* LaPtO3 (C2/m, no. 12): r2SCAN + SOC valence-band spin splitting 0.00 meV, valence-band spin-splitting constant 0.00 eV Å, spin splitting ΔCB 0.00 meV, SOC-induced spin-splitting parameter α (conduction band) 0.00 eV Å
* MnF5 (Pbcm, no. 57): r2SCAN+U+rVV10 shifted to the HSE06 gap refractive index along the a axis at 589 nm 2.24, refractive index along the b axis at 589 nm 2.01, index of refraction along c at a wavelength of 589 nm 2.06
* C10H18N8NiO2 (P-1, no. 2): r2SCAN+rVV10 modulus of rigidity (G) 6.9 GPa, elastic modulus 17.8 GPa, Poisson coefficient 0.30, ρ 1.75 g/cc, incompressibility K 12.8 GPa, universal anisotropy 17
* CaGdAl3O7 (P21, no. 4): r²SCAN average QTAIM atomic volume of Ca 12.7 Å³, average QTAIM atomic volume of Gd 14.7 Å³, average QTAIM atomic volume of Al 3.4 Å³, average QTAIM atomic volume of O 16.1 Å³
* FrRbH2Cl4 (I422): r2SCAN+rVV10 E_hull 12 meV/atom, ρ 3.31 g/cc, ΔEf with SOC -1.483 eV atom⁻¹
* CsAgIn2Cl8 (R-3, no. 148): r2SCAN+rVV10 theoretical minimum direct energy gap 2.83 eV
* BaWF6 (C2/m, no. 12): r2SCAN+U E_f -3.34 eV atom⁻¹
* YPt7Sn2P2 (I4/mmm, no. 139): r²SCAN resistivity–mean free path product along the worst axis 29.2 ×10⁻¹⁶ Ω m²
* Sc4CNS2 (P-3m1, no. 164): r²SCAN modulus of rigidity (G) 102 GPa, elastic modulus 247 GPa, Poisson coefficient 0.21, ρ 3.78 g/cc, incompressibility K 141 GPa, universal anisotropy 0.01
* AgInSnSe4 (I-4, no. 82): r2SCAN+rVV10 bulk modulus B0 33 GPa
* ScPd2Au (Pmmn, no. 59): r²SCAN mean atomic volume 16.5 Å3/atom
* Ta4MoC4 (I4/m, no. 87): r²SCAN perceptual lightness L* 78, a* value 0.00, b* 3, C* 3
* Ag2NCl3 (C2/m, no. 12): r2SCAN+rVV10 shifted to the HSE06 gap refractive index extrapolated to infinite wavelength 4.09, electronic contribution to the dielectric constant 16.7, Δn (long-wavelength limit) 3.528, birefringence (λ = 589 nm) 1.701, direct absorption onset at α = 1 μm⁻¹ 0.57 eV, theoretical excess of the optical onset over the energy gap 0.13 eV
* BiAlRuO6 (P42nm, no. 102): r²SCAN E_hull 53 meV/atom, cohesive energy per atom 4.91 eV atom⁻¹, ρ 7.19 g/cc, ΔEf with SOC -1.610 eV atom⁻¹
* FeIr2 (I41/amd, no. 141): r²SCAN mean atomic volume 13.7 Å3/atom
* Zr2PdGe2 (C2/m): r²SCAN unscreened Drude plasma energy 2.79 eV, minimum unscreened plasma energy over polarizations 2.47 eV, lowest plasmon excitation energy 17.25 eV, fraction of incident sunlight absorbed by an opaque specimen 48 %, daylight transmittance of a 10 nm film 25 %, spectral extent of optical hyperbolicity 0.00 eV